DFT results

Formula, System, Method, Remark, Result
"polar orthorhombic (Pca21) ZrO2 with 6.25% Ge on the cation sites, the dopants filling adjacent cation planes in turn, normal to the b axis", "stress-free, Zr30Ge2O64 cell, uniform polarization reversal with oxygen crossing the cation planes, through Pbcm", r2SCAN+rVV10, not checked against measurements, "polarisation switching barrier 180.3 meV per formula unit; reaction energy of polarization switching, E_final − E_initial, without dopant rearrangement 16.3 meV per formula unit; spontaneous polarization Ps (half the switched charge along c) 75.9 μC cm⁻²"
GeCl4/Si(100)-(2×1)-Cl (one Cl bonded to each dimer atom), "coverage 0.85 per nm², intact", r2SCAN+rVV10, -, "d_min(Cl_ads···Cl_surf), nonbonded 3.54 Å; largest change in Ge-Cl bond length on adsorption 0.004 Å"
180° DW on (010) in o-Hf0.5Zr0.5O2 (Pca21), "with the tetragonal pattern kept and the polar layers in register, cations ordered in planes that alternate along c, at +1% biaxial strain across the polar axis", r2SCAN+rVV10, not checked against measurements, "computed bandgap (of a single domain, on the supercell's k-mesh) 4.50 eV; computed bandgap (with the walls, on the supercell's k-mesh) 4.38 eV; VBM energy measured from the VBM of a single domain 0.13 eV; conduction band offset relative to a single domain 0.02 eV"
"ZrO2 in the monoclinic P21/c phase, Sc substituting on 3.12% of cation sites and Cl on 1.56% of anion sites", "stress-free, one quasi-random Zr31ScO63Cl cell", r2SCAN, -, "mean strain-clamped static permittivity, electronic plus ionic 20.6; lowest principal low-frequency permittivity at constant strain, electronic plus ionic 16.9; intermediate principal component of the static permittivity tensor (clamped) 21.7; highest principal static relative permittivity at constant strain 23.2"